DFT results

## Nb3CrAl2C2 in P3m1
rMGGAC results
density of states N(E) averaged over approximately EF ± 0.2 eV: 0.385 states/eV per atom

## Ir₂P₂Sr in I4/mmm, +1.5% strain applied along the [110] axis
r2SCAN results
density of states N(E) averaged over approximately EF ± 0.2 eV: 0.378 states/eV per atom
E_strained − E_unstrained: 3.630 meV/atom
σ (uniaxial, tension positive): 3.993 GPa